{"formula": "monoclinic HfO2", "sg": "P21/c", "case": "Ca on Hf's site next to Nb on Hf's site, in its lowest form at each charge", "xc": "DD-r2SCAN", "remark": "not checked against measurements", "relaxation volume (charge -2, Fermi level at the valence band top) [Å³]": 8.3, "relaxation volume (charge -2, Fermi level at the conduction band bottom) [Å³]": 5.8}